Computed values

At the r²SCAN level, Na5ReO6 in C2/m shows an elastic constant (C11) of 130 GPa, an elastic constant (C12) of 36.4 GPa, an elastic constant (C13) of 30.0 GPa, an elastic constant (C22) of 140 GPa, an elastic constant (C23) of 20.3 GPa and an elastic constant (C33) of 143 GPa. At the r2SCAN+U level, CsBaCrF6 in Imma shows an electron mass (along a) of 0.74 m_e, an electron mass (along c) of 12 m_e and an electron mass (along b) of 17 m_e. At the r2SCAN+rVV10 level, CsGeI3 in C2/m shows an electrons per atom (filled shells, Cs 5p) of 6.0, a band centre from the valence band top (filled shells, Cs 5p) of -8.59 eV, an electrons per atom (filled shells, Ge 4s) of 2.0, a band centre from the valence band top (filled shells, Ge 4s) of -6.92 eV, an electrons per atom (filled shells, Ge 4p) of 1.9 and an electrons per atom (filled shells, I 5p) of 5.3. At the r²SCAN level, NaZn(CO3)(OH) in Pc shows an electrons per atom (filled shells, Zn 3d) of 9.9, a band centre from the valence band top (filled shells, Zn 3d) of -4.24 eV, an electrons per atom (filled shells, H 1s) of 0.3, a band centre from the valence band top (filled shells, H 1s) of -6.45 eV, an electrons per atom (filled shells, C 2p) of 1.4 and a band centre from the valence band top (filled shells, C 2p) of -6.11 eV. According to r2SCAN+rVV10, C6H2CdN2O4 in P21/c has a hole mass (along b) of 7.7 m_e, a hole mass (at 18° from a) of 10 m_e and a hole mass (at 18° from the normal to the ab plane) of 23 m_e. At the r²SCAN level, Ta4CoGe in P4/mcc shows a states at Fermi level with spin-orbit coupling of 0.55 per eV per atom. According to r2SCAN+rVV10, ordered TiTe1.5Se0.5 in Pm (remark: metallic, and in good metals electrons carry most of the heat) has a bulk over shear modulus of 1.48, a longitudinal sound speed of 3.11 km/s, a transverse sound speed of 1.86 km/s, a mean sound speed of 2.05 km/s, a Debye temperature of 206 K and a minimum lattice thermal conductivity of 0.43 W/(m K). According to r²SCAN, NaLi2HfF8 in I-4 has a sizes of spin moments (with spin-orbit coupling, F) of 0.12 μB and a net spin moment (with spin-orbit coupling) of 1.00 μB per formula unit. According to r²SCAN, Bi3ScO6 in R-3 has an elastic constant (C11) of 120 GPa, an elastic constant (C12) of 45.4 GPa, an elastic constant (C13) of 54.0 GPa, an elastic constant (C33) of 118 GPa, an elastic constant (C44) of 37.0 GPa and an elastic constant (C14) of -2.6 GPa. According to r2SCAN + SOC, Fr2(OH)Br in P21/m has a valence spin splitting of 0.00 meV, a valence spin splitting coefficient α of 0.00 eV Å, a conduction spin splitting of 0.00 meV and a conduction spin splitting coefficient α of 0.00 eV Å. According to r²SCAN, RbKSi2O5 in P21/c has an electrons per atom (filled shells, O 2p) of 5.2 and a band centre from the valence band top (filled shells, O 2p) of -2.31 eV. According to r²SCAN, RhPd3Pt4 in Immm has an absorption of a small sphere in water (400 to 700 nm) of 11 μm²/μm³ and an absorption of a small sphere in water (700 to 1350 nm) of 1.5 μm²/μm³.